First-principles data

- Pt(111) on a ThRh3(111) substrate: r²SCAN+rVV10 ideal work of separation 4.04 J m-2, shortest film–substrate distance 2.57 Å, contact potential difference 1.91 eV
- SrCN2(01-12)/CuGaS2(101): r²SCAN+rVV10 with HSE06 band edges valence band offset ΔE_v (positive if lower in CuGaS2) -0.270 eV, conduction band offset ΔE_c (positive if lower in CuGaS2) 1.95 eV
- Sn(110) on a Pd4S(110) substrate, coincidence cell 3: r²SCAN+rVV10 ideal work of separation 3.35 J m-2, shortest film–substrate distance 2.57 Å, contact potential difference -0.486 eV
- V(110) on a NiSi(001) substrate, coincidence cell 4: r²SCAN+rVV10 ideal work of separation 4.41 J m-2, shortest film–substrate distance 2.36 Å, contact potential difference 0.392 eV
- TiSi2 on Ge(111): r²SCAN with HSE06 band edges Φ_Bn 0.611 eV, Φ_Bp 0.0413 eV
- CF/HfS2 vdW heterojunction: HSE06 with r²SCAN's spin-orbit shift calculated bandgap of HfS2 2.01 eV, calculated bandgap of CF 4.91 eV
- a-Si0.8Ca0.2O1.8/4H-SiC insulator-semiconductor interface: dielectric-dependent PBE0 (remark: a learned potential made the glass) calculated E_g (insulator) 8.37 eV
- β-Al1.25In0.25Ga0.5O3–β-AlGa0.75In0.25O3 heterointerface, (001) orientation, at the in-plane lattice constant of β-AlGa0.75In0.25O3: a dielectric-dependent hybrid with spin–orbit coupling conduction band offset ΔE_c (positive if lower in β-Al1.25In0.25Ga0.5O3) -0.143 eV, calculated bandgap of β-Al1.25In0.25Ga0.5O3 5.96 eV, calculated bandgap of β-AlGa0.75In0.25O3 5.75 eV
- P63/mmc Pt2B(10-10) on Fm-3m MgO(100): r²SCAN+rVV10 with HSE06 band edges (remark: this method failed a lab check: a barrier's change between two metals on one substrate) Φ_Bn 3.51 eV, Φ_Bp 3.18 eV
- Im-3m Li(100) on Cmcm YSi(111): r²SCAN+rVV10 ideal work of separation 1.35 J m-2, shortest film–substrate distance 2.52 Å, contact potential difference -0.582 eV
- P63/mmc Mo2GaC(0001) on Fm-3m MgS(100): r²SCAN+rVV10 shortest film–substrate distance 2.54 Å, interface dipole Δ 2.27 eV
- MgO(100)/hexagonal MoTe2(0001), coincidence cell 2: r²SCAN+rVV10 with HSE06 band edges valence band offset ΔE_v (positive if lower in MoTe2) -1.47 eV, conduction band offset ΔE_c (positive if lower in MoTe2) 4.02 eV